Computed values

| formula | case | method | remark | change in adsorption energy from the clean surface (positive if weaker) [eV] |
|---|---|---|---|---|
| SiCl* on Si-precovered Mo(110), 14.3 Si nm⁻² | lateral cell area: 1.12 nm² | optB88-vdW//rev-vdW-DF2 | the same calculation in rev-vdW-DF2 missed its lab check on clean surfaces; an adsorbed state may be short-lived | 1.32 |